Simulation summary

[r2SCAN+rVV10] OH-terminated amorphous HfO2 (6.7 OH nm⁻²), surface Hf atom (bonded to 6 O, and to O of the adsorbate; 3.0 Å below the adsorbate-free surface's top heavy atom) beside intact adsorbed SiMe3(OH), coverage = 0.84/nm2 (remark: one small patch, and a learned potential made the glass): length of the shortest hafnium–oxygen bond = 2.05 angstrom, maximum Hf–O bond length = 2.33 angstrom, d(Hf–O_ads) = 2.32 angstrom